First-principles data

We ran MACE-MPA-0 (machine-learned potential) on Ti2Ni5 (space group R-3m) and found that its lowest zone-centre optic mode frequency (negative when imaginary) is 52.99 1/cm.
We ran MACE-MPA-0 (machine-learned potential) on Ga4BNP4 (space group R3m) and found that its formation enthalpy is -0.19 eV/atom.
When In2SnGeGa2S6 (space group Amm2) is calculated with PBEsol, the mean density of states in a window of roughly ±0.4 eV centred on EF is 0.358 states/eV per atom.
We ran PBEsol on Sc12AlSn3 (space group P4/mmm) and found that its mean density of states in a window of roughly ±0.4 eV centred on EF is 1.487 states/eV per atom.
We ran PBEsol+SOC on MnCuZn6 (space group P4/mmm) (+1% (001) biaxial strain) and found that its magnetic moment is 0.38 μB per atom.
When Zr4ZnCdC2 (space group P-6m2) is calculated with PBEsol, the mean density of states in a window of roughly ±0.2 eV centred on EF is 0.749 states/eV per atom.
When a sheet of MoReS4 is calculated with PBEsol, the work function is 4.53 eV.
When ZrTaSe4 (space group C2/m) is calculated with rev-vdW-DF2, the V/N is 23.3 Å3/atom.
When CsAuF6 (space group R-3) is calculated with r²SCAN+rVV10+SOC, the formation enthalpy is -1.77 eV/atom.
We ran HSE12s on MoW3Te8 (space group Pm) and found that its calculated bandgap is 0.00 eV.
We ran v2-sregTM on Pb3Si13 (space group R3m) (under 4 GPa) and found that its mean density of states in a window of roughly ±0.4 eV centred on EF is 0.151 states/eV per atom.
We ran PET-OMat-S (machine-learned potential) on ZrTi2V6 (space group C2/m) and found that its shear modulus (VRH average) is 23.17 GPa, its VRH-averaged elastic modulus E is 65.42 GPa, its Voigt-Reuss-Hill Poisson ratio ν_VRH is 0.412, its polycrystalline longitudinal sound velocity is 5.102 km s⁻¹, its shear sound speed (polycrystalline) is 1.976 km s⁻¹ and its elastic-constant Debye temperature TD is 268.6 K.